First-principles data

## SrLaGe4 (I-4m2), (100) surface, 11.2 Å film
BEEF-vdW results
density of states within about 0.2 eV of the Fermi energy: 0.500 states/eV per atom

## 211 MAX phase Nb₂AlC, aluminum-site cadmium (Cd_Al), 1 out of 8
GGA-PBEsol results
density of states within about 0.4 eV of the Fermi energy: 0.383 states/eV per atom